First-principles data

nitrogen vacancy near the Al<sub>2</sub>SiO<sub>5</sub>/GaN(0001) interface, depth 4.1 Å in GaN, interface 1 = Ga-polar (0001) GaN meeting Al<sub>2</sub>SiO<sub>5</sub>, 4 Ga nearest neighbours
functional: HSE06
remark: one site in one model; this method missed its lab check
Fermi-contact term A<sub>iso</sub> for Ga-69, atom of highest spin density, q = 0: 1047.2 MHz

near-interface C_O plus H in an a-Al<sub>2</sub>O<sub>3</sub>/a-InGa<sub>3</sub>Zn<sub>2</sub>O<sub>8</sub> stack, in the amorphous InGa<sub>3</sub>Zn<sub>2</sub>O<sub>8</sub>, 1.8 Å away from interface 1
functional: HSE06
remark: one site in one model; the passivant doesn't stay bonded at the defect; its depth differs with its charge; this method missed its lab check
Fermi-contact term A<sub>iso</sub> for Ga-69, atom of highest spin density, q = +4: 3357.5 MHz

missing nitrogen atom with 2 added hydrogen atoms near the interface of Si<sub>3</sub>N<sub>4</sub> with the polar faces of Al<sub>0.25</sub>Ga<sub>0.75</sub>N, within Al<sub>0.25</sub>Ga<sub>0.75</sub>N at 1.4 Å from interface 1, formed by Si<sub>3</sub>N<sub>4</sub> and the metal-polar (0001) surface of Al<sub>0.25</sub>Ga<sub>0.75</sub>N
functional: HSE06
remark: one site in one model; its depth differs with its charge; this method missed its lab check
Fermi-contact term A<sub>iso</sub> for Ga-69, atom of highest spin density, q = 0: 1791.4 MHz

an O vacancy with added H near the interface of amorphous SiO2 on β-Ga2O3(-201), 1.0 Å into the β-Ga2O3 from interface 1
functional: HSE06
remark: one site in one model; the passivant doesn't stay bonded at the defect; its depth differs with its charge; this method missed its lab check
Fermi-contact term A<sub>iso</sub> for Ga-69, atom of highest spin density, q = +2: 1296.7 MHz

interstitial H near the interface of HfO2 on Ga-terminated GaAs(001), 0.1 Å into the amorphous HfO2 from interface 2, the lower cation-terminated (001) face of GaAs against HfO2, bonded to 1 O at charge +1, bonded to 1 Ga + 1 Hf at charge -1
functional: HSE06
remark: one site in one model; the H stays a proton, with its electrons on the stack's own atoms; this method missed its lab check
Fermi-contact term A<sub>iso</sub> for Ga-69, atom of highest spin density, q = 0: 1755.9 MHz

N vacancy near the interface of pseudomorphic Al<sub>0.5</sub>Ga<sub>0.5</sub>N on GaN(0001), 6.1 Å inside Al<sub>0.5</sub>Ga<sub>0.5</sub>N, measured from interface 1 with the Ga-polar (0001) face of GaN, bonded to 2 Al and 2 Ga
functional: HSE06
remark: one site in one model; this method missed its lab check
Fermi-contact term A<sub>iso</sub> for Ga-69, atom of highest spin density, q = 0: 1975.4 MHz